According to AMSET without the carriers' screening of phonons (r²SCAN's bands fitted to HSE06's, with spin-orbit coupling), Ga2Te5 [I4/m] (temperature: 600, bands: hse06, carriers: electrons, doping: 19) has a Seebeck coefficient calculated with AMSET at 600 K and an electron concentration of 10¹⁹ cm⁻³ of -355 μV K⁻¹, an AMSET power factor at 600 K and optimal electron doping of 31.3 μW/(cm K²), an AMSET power factor at 600 K and optimal electron doping along the most favourable axis of 42.4 μW/(cm K²), an n-type power factor anisotropy at 600 K (AMSET, best-axis peak over worst-axis value at the same doping) of 1.6 and a zT_max (n-type, 600 K, assumed κ_lat) of 1.07.